formula  system  functional  remark  result
Ni segregated to the coincidence interface between Mo(110) and Si-terminated 3C-SiC(111)  ground-state interstitial site, one solute per 0.84 nm² of interface, 6:5 surface-cell match, rotation angle 19.5°, SiC under 2.3% and 0.2% in-plane strain  r²SCAN  not checked against measurements; an idealized interface, with no sites tried inside the SiC  segregation energy from a substitutional site in bulk Mo (negative if bound) -0.59 eV
chromium at the coincidence-lattice interface of molybdenum (110) with the tantalum-terminated (0001) face of WC-type TaN  area per solute 1.05 nm², supercell with 15:14 surface cells, rotation angle 0.4°, in-plane strains in TaN of 1.4% and -0.7%  r²SCAN  not checked against measurements; an idealized interface, with no sites tried inside the TaN  segregation energy from a substitutional site in bulk Mo (negative if bound) (most stable site) -0.10 eV
Zr segregant at the coincidence interface between Mo(110) and β-Si3N4(0001)  ground-state interstitial site, one solute per 1.05 nm² of interface, 15:2 surface-cell match, rotation angle 19.5°, Si3N4 under 3.6% and 1.5% in-plane strain  r²SCAN  not checked against measurements; an idealized interface, with no sites tried inside the Si3N4  segregation energy from a substitutional site in bulk Mo (negative if bound) -1.40 eV
Cr at the Σ5 (210)[001] symmetric tilt grain boundary in bcc Mo  substituting for Mo 0.3 Å from the boundary plane, one solute atom per 0.89 nm²  r²SCAN  this method missed its lab check  segregation energy from a substitutional site in bulk Mo (negative if bound) -0.48 eV